Ca3Ir4Ge4 (I-43m), after r2SCAN structural relaxation by hybrid DFT (HSE06) -> Fermi velocity averaged over the Fermi surface 3.26 ×10⁵ m/s
CaPdSn (Pnma), r2SCAN structure, axes b < a < c by DFT-PBEsol -> Fermi velocity averaged over the Fermi surface 5.75 ×10⁵ m/s